First-principles data

When orthorhombic Nb₂ZrC₂ (Immm, orthorhombic) is calculated with r²SCAN, the mean Bader basin volume (Zr) is 14.3 Å³, the mean Bader basin volume (Nb) is 15.5 Å³ and the mean Bader basin volume (C) is 12.8 Å³.
We ran r²SCAN on orthorhombic InAg₃Sr₄ (Pmm2, orthorhombic) and found that its mean Bader basin volume (Sr) is 23.8 Å³, its mean Bader basin volume (Ag) is 40.6 Å³ and its mean Bader basin volume (In) is 45.3 Å³.
When tetragonal Sn₃Pd₄ScLa₂ (P4̄m2, tetragonal) is calculated with r²SCAN, the mean Bader basin volume (La) is 23.9 Å³, the mean Bader basin volume (Sc) is 12.8 Å³, the mean Bader basin volume (Pd) is 24.1 Å³ and the mean Bader basin volume (Sn) is 23.6 Å³.
We ran r²SCAN on orthorhombic ordered Ba₀.₅Ca₀.₅CdF₄ (Pmmm, orthorhombic) and found that its mean Bader basin volume (Ba) is 22.3 Å³, its mean Bader basin volume (Ca) is 11.6 Å³, its mean Bader basin volume (Cd) is 14.4 Å³ and its mean Bader basin volume (F) is 14.1 Å³.
We ran r²SCAN+rVV10 on CsCl-type rubidium iodide and found that its mean Bader basin volume (Rb) is 29.6 Å³ and its mean Bader basin volume (I) is 53.8 Å³.
When orthorhombic Cu₄Sc₂CaSi₄ (Immm, orthorhombic) is calculated with r²SCAN, the mean Bader basin volume (Ca) is 12.6 Å³, the mean Bader basin volume (Sc) is 10.8 Å³, the mean Bader basin volume (Cu) is 14.7 Å³ and the mean Bader basin volume (Si) is 19.7 Å³.
When RhPt9Cu2 (P4/mmm) is calculated with r²SCAN, the mean Bader basin volume (Rh) is 13.3 Å³, the mean Bader basin volume (Pt) is 15.8 Å³ and the mean Bader basin volume (Cu) is 9.9 Å³.
When C13H14O3S2 (P21) is calculated with r²SCAN+rVV10, the mean Bader basin volume (C) is 10.8 Å³, the mean Bader basin volume (H) is 6.5 Å³, the mean Bader basin volume (O) is 17.1 Å³ and the mean Bader basin volume (S) is 15.5 Å³.
We ran r²SCAN on Ag2Sb2S5 (P-1) and found that its mean Bader basin volume (Ag) is 22.0 Å³, its mean Bader basin volume (Sb) is 22.5 Å³ and its mean Bader basin volume (S) is 26.2 Å³.
When tetragonal CuMg₃Sc₄ (P4/mmm, tetragonal) is calculated with r²SCAN, the mean Bader basin volume (Sc) is 17.2 Å³, the mean Bader basin volume (Mg) is 26.0 Å³ and the mean Bader basin volume (Cu) is 28.2 Å³.
When triclinic TiTlCs₂Cl₆ (P1̄, triclinic) is calculated with r²SCAN+U+rVV10, the mean Bader basin volume (Cs) is 40.0 Å³, the mean Bader basin volume (Tl) is 29.2 Å³, the mean Bader basin volume (Ti) is 9.5 Å³ and the mean Bader basin volume (Cl) is 32.9 Å³.
We ran r²SCAN on tetragonal InCo₄Sc₅ (P4/mmm, tetragonal) and found that its mean Bader basin volume (Sc) is 11.3 Å³, its mean Bader basin volume (Co) is 21.2 Å³ and its mean Bader basin volume (In) is 28.8 Å³.
When rhombohedral dysprosium oxyfluoride (R3̄m, rhombohedral) is calculated with r²SCAN, the mean Bader basin volume (Dy) is 13.0 Å³, the mean Bader basin volume (O) is 13.8 Å³ and the mean Bader basin volume (F) is 12.2 Å³.
When monoclinic Pt₃Pd₂Ge₂ (C2/m, monoclinic) is calculated with r²SCAN, the mean Bader basin volume (Pd) is 16.1 Å³, the mean Bader basin volume (Pt) is 17.8 Å³ and the mean Bader basin volume (Ge) is 11.7 Å³.
We ran r²SCAN on cubic Sc₅ZnS₈ (F4̄3m, cubic) and found that its mean Bader basin volume (Zn) is 14.2 Å³, its mean Bader basin volume (Sc) is 10.6 Å³ and its mean Bader basin volume (S) is 28.9 Å³.
We ran r²SCAN on orthorhombic Zn₆Ni₆Sr (Immm, orthorhombic) and found that its mean Bader basin volume (Sr) is 15.8 Å³, its mean Bader basin volume (Ni) is 13.3 Å³ and its mean Bader basin volume (Zn) is 13.4 Å³.
We ran r²SCAN on triclinic CdYbP₂O₇ (P1̄, triclinic) and found that its mean Bader basin volume (Yb) is 14.6 Å³, its mean Bader basin volume (Cd) is 14.8 Å³, its mean Bader basin volume (P) is 2.8 Å³ and its mean Bader basin volume (O) is 14.2 Å³.
When orthorhombic PtRhHf₂ (Pmc2₁, orthorhombic) is calculated with r²SCAN, the mean Bader basin volume (Hf) is 13.5 Å³, the mean Bader basin volume (Rh) is 21.9 Å³ and the mean Bader basin volume (Pt) is 23.9 Å³.
When ZrCoGe3 (Pbcm) is calculated with r²SCAN, the mean Bader basin volume (Zr) is 14.2 Å³, the mean Bader basin volume (Co) is 11.8 Å³ and the mean Bader basin volume (Ge) is 18.4 Å³.
We ran r²SCAN+rVV10 on triclinic C₁₆H₁₈RuS₂ (P1̄, triclinic) and found that its mean Bader basin volume (Ru) is 14.6 Å³, its mean Bader basin volume (C) is 9.9 Å³, its mean Bader basin volume (H) is 6.6 Å³ and its mean Bader basin volume (S) is 25.0 Å³.
When rhombohedral Ag₆PF₁₂ (R3̄, rhombohedral) is calculated with r²SCAN, the mean Bader basin volume (Ag) is 20.5 Å³, the mean Bader basin volume (P) is 2.2 Å³ and the mean Bader basin volume (F) is 13.8 Å³.
We ran r²SCAN on tetragonal Cu₄BaSeS₂ (P4/mmm, tetragonal) and found that its mean Bader basin volume (Ba) is 25.1 Å³, its mean Bader basin volume (Cu) is 13.0 Å³, its mean Bader basin volume (Se) is 22.2 Å³ and its mean Bader basin volume (S) is 22.4 Å³.
We ran r²SCAN on orthorhombic NiFe₃Ti₄ (Pmmm, orthorhombic) and found that its mean Bader basin volume (Ti) is 9.9 Å³, its mean Bader basin volume (Fe) is 16.5 Å³ and its mean Bader basin volume (Ni) is 16.6 Å³.
We ran r²SCAN on ScRhBi2 (P4/nmm) and found that its mean Bader basin volume (Sc) is 12.6 Å³, its mean Bader basin volume (Rh) is 20.6 Å³ and its mean Bader basin volume (Bi) is 29.5 Å³.
When tetragonal Pd₅MgLa₂ (I4mm, tetragonal) is calculated with r²SCAN, the mean Bader basin volume (La) is 20.4 Å³, the mean Bader basin volume (Mg) is 7.3 Å³ and the mean Bader basin volume (Pd) is 23.0 Å³.
When cubic Cr₄MgAgSe₈ (F4̄3m, cubic) is calculated with r²SCAN, the mean Bader basin volume (Ag) is 22.7 Å³, the mean Bader basin volume (Mg) is 6.9 Å³, the mean Bader basin volume (Cr) is 10.9 Å³ and the mean Bader basin volume (Se) is 29.2 Å³.
When β-zinc tetraborate is calculated with r²SCAN, the mean Bader basin volume (Zn) is 9.1 Å³, the mean Bader basin volume (B) is 1.2 Å³ and the mean Bader basin volume (O) is 11.0 Å³.
We ran r²SCAN on orthorhombic Pt₄ZrScSi₂ (Amm2, orthorhombic) and found that its mean Bader basin volume (Sc) is 10.2 Å³, its mean Bader basin volume (Zr) is 12.9 Å³, its mean Bader basin volume (Pt) is 20.9 Å³ and its mean Bader basin volume (Si) is 10.5 Å³.
We ran r²SCAN on monoclinic Zn₃Mo₄Zr₂C₃ (C2/c, monoclinic) and found that its mean Bader basin volume (Zr) is 14.5 Å³, its mean Bader basin volume (Mo) is 14.5 Å³, its mean Bader basin volume (Zn) is 16.6 Å³ and its mean Bader basin volume (C) is 10.2 Å³.
When monoclinic MnAgCsTe₃ (P2₁/m, monoclinic) is calculated with r²SCAN+rVV10, the mean Bader basin volume (Cs) is 38.0 Å³, the mean Bader basin volume (Ag) is 21.0 Å³, the mean Bader basin volume (Mn) is 12.8 Å³ and the mean Bader basin volume (Te) is 39.3 Å³.
When tetragonal ordered CaCu₂As₁.₅P₀.₅ (P4̄m2, tetragonal) is calculated with r²SCAN, the mean Bader basin volume (Ca) is 13.5 Å³, the mean Bader basin volume (Cu) is 14.0 Å³, the mean Bader basin volume (As) is 22.8 Å³ and the mean Bader basin volume (P) is 20.1 Å³.
We ran r²SCAN on orthorhombic IrNiMoV (Pmmm, orthorhombic) and found that its mean Bader basin volume (V) is 9.3 Å³, its mean Bader basin volume (Mo) is 13.7 Å³, its mean Bader basin volume (Ni) is 11.6 Å³ and its mean Bader basin volume (Ir) is 18.3 Å³.